First-principles data

formula & symmetry & case & functional & formation energy per atom [eV per atom] & measured \\
\hline
cubic Be15CaS16 & I-43m, #217 & - & DFT-r2SCAN & -1.2 & - \\
NaMgSbO4 & Pc & - & DFT-r2SCAN & -2.1 & - \\
TiNiP & Pnma & - & DFT-r2SCAN & -1.1 & - \\
PbCdI3 & P-3m1 & - & r2SCAN+rVV10 & -0.6 & - \\
RhTaF8 & P-1 & - & r2SCAN+rVV10 & -2.8 & - \\
Ba2ScAlSiO7 & P21/m & - & DFT-r2SCAN & -3.4 & - \\
tetragonal RhAcN & P4/mmm, #123 & - & DFT-r2SCAN & -0.9 & - \\
Cs3SbO4 & P21/m & - & DFT-r2SCAN & -1.7 & - \\
tetragonal PdTi & P4/mmm, #123 & no spin & r2SCAN+rVV10 & -0.5 & - \\
cubic SnCs2Br6 & - & - & r2SCAN+rVV10 & -1.5 & - \\
orthorhombic InPdCl7 & C222, #21 & - & r2SCAN+rVV10 & -0.9 & - \\
monoclinic BiYO2Br2 & P21/m, #11 & - & DFT-PBEsol & -2.1 & - \\
monoclinic La2CO2 & C2/m, #12 & - & r2SCAN+rVV10 & -2.6 & - \\
KBeP & P4/nmm & - & r2SCAN+rVV10 & -0.5 & - \\
Ca2NCl & R-3m & - & DFT-r2SCAN & -1.8 & - \\
Ba2ZnAs2 & Ibam & - & r2SCAN+rVV10 & -1.2 & - \\
tetragonal Ca2BaKSb2F & P4/nmm, #129 & - & DFT-r2SCAN & -1.7 & - \\
cubic GaMgRbF6 & F-43m, #216 & - & DFT-r2SCAN & -3.3 & - \\
orthorhombic GaIr2B & Amm2, #38 & - & DFT-r2SCAN & -0.3 & - \\
cubic PtSrBa & F-43m, #216 & - & DFT-r2SCAN & -0.7 & - \\
monoclinic AsPSe3 & P21/c, #14 & - & r2SCAN+rVV10 & -0.1 & - \\
orthorhombic GaAsO4 & Cmmm, #65 & - & DFT-r2SCAN & -1.6 & GaAsO4 (P3121): formation enthalpy -240.6 kcal/mol (298 K) \\
rhombohedral Rh4P3Te5 & R3, #146 & - & DFT-r2SCAN & -0.5 & - \\
ZrTe3 & P21/m & - & DFT-PBE & -0.7 & - \\
RbGdO2 & R-3m & - & DFT-r2SCAN & -2.9 & - \\
tetragonal PbCd2Au2 & I4/mmm, #139 & - & DFT-r2SCAN & -0.1 & - \\
hexagonal TaNaTe2 & P63/mmc, #194 & - & DFT-r2SCAN & -0.6 & - \\
trigonal RhSiTe & P-3m1, #164 & - & r2SCAN+D4 & -0.2 & - \\
tetragonal IrNi3Nd2P4 & P-4m2, #115 & - & DFT-r2SCAN & -1.0 & - \\
monoclinic TaTiS4 & C2/m, #12 & - & r2SCAN+rVV10 & -1.4 & - \\
hexagonal Cu3PS4 & P63mc, #186 & - & DFT-r2SCAN & -0.4 & - \\
tetragonal BeCuBr3 & P42/mnm, #136 & - & r2SCAN+rVV10 & -0.8 & - \\